compound & space group & theory & total (electronic + ionic) dielectric constant & measured \\
\hline
DyAlO3 & Pnma & r²SCAN+rVV10 & 16 & static permittivity = 18 (perovskite, ceramic, at microwave frequency) \\
monoclinic cadmium metavanadate & No. 12 & hybrid DFT (HSE06) & 11 & - \\
A-site-ordered perovskite Fe₄Cu₃NdO₁₂ & - & r²SCAN+U, with PBEsol+U's ε∞ & 28 & - \\
Na2HgSiO4 & I-42m & DFT (r2SCAN) & 8 & - \\
K3ScV2O8 & P-3m1 & DFT (PBEsol) & 15 & - \\
SrZn2O3 & Pmn21 & DFT (r2SCAN) & 11 & - \\
Ho3ScO6 & R-3 & hybrid DFT (HSE06) & 12 & - \\
monoclinic sodium orthoantimonate & No. 13 & r²SCANh & 10 & - \\
monoclinic VSbO$_5$ & No. 15 & r²SCAN+U & 10 & - \\
HfGe2O6 & P42/mnm & hybrid DFT (HSE06) & 18 & - \\
tetragonal AlTa$_2$O$_6$ & No. 136 & r²SCAN, with HSE06's ε∞ & 25 & - \\
monoclinic CuTaO$_3$ & No. 12 & r²SCANh & 12 & - \\
monoclinic BaSr$_4$O$_5$ & No. 12 & r²SCANh & 20 & - \\
monoclinic Zn$_2$Si$_2$As$_3$P & No. 5 & HSEsol & 12 & - \\
Y2O2(O2) & P-3m1 & r²SCANh & 11 & - \\
SrV2O5 & Pmmn & r²SCAN+U, with HSE06's ε∞ & 9 & - \\
orthorhombic Ba$_2$Si$_5$N$_8$ & No. 31 & DFT (r2SCAN) & 12 & - \\
rhombohedral In$_4$SnSe$_8$ & No. 160 & HSEsol & 15 & - \\
β-magnesium molybdate & No. 12 & hybrid DFT (HSE06) & 7 & static permittivity = 7.07 (ceramic, at microwave frequency) \\
HfF4 & P42/m & r²SCAN0 & 8 & - \\
tetragonal Ba$_3$Zr$_2$O$_7$ & No. 139 & r²SCAN0 & 32 & - \\
tetragonal MgHgSi$_2$P$_4$ & No. 82 & r²SCANh & 12 & - \\
orthorhombic Rb$_2$VO$_3$ & No. 63 & r²SCAN+U, with HSE06's ε∞ & 9 & - \\
Zr3TiGe4O12 & Pm & r²SCANh & 17 & - \\